Calculated properties

| compound | system | theory | remark | result |
|---|---|---|---|---|
| CO adsorbed on bare Si(111), with adatoms and rest atoms (2×2) | coverage 0.65 per nm², intact | ωB97M-V//r2SCAN+rVV10 | the same calculation in r2SCAN+rVV10 missed its lab check; at best metastable, as a reacted form is lower in r2SCAN+rVV10 | adsorption energy (negative if bound) 0.09 eV |
| SiH(NMe2)3 adsorbed on bare MgO(100) | 0.71 intact molecules per nm² | r2SCAN+rVV10 | not checked against measurements | adsorption energy (negative if bound) -0.89 eV |
| SiBr3I adsorbed on the Si-terminated Mo5Si3(110) surface | - | optB88-vdW//rev-vdW-DF2 | the same calculation in rev-vdW-DF2 missed its lab check | adsorption energy (negative if bound) -0.85 eV; formation energy (against HBr(g), SiH4(g), HI(g) and H2(g)) -3.84 eV |
| enolic hexafluoroacetylacetone on pristine GaAs(110) | 0.74 intact molecules per nm² | r2SCAN+rVV10 | this method missed its lab check | adsorption energy (negative if bound) -1.02 eV |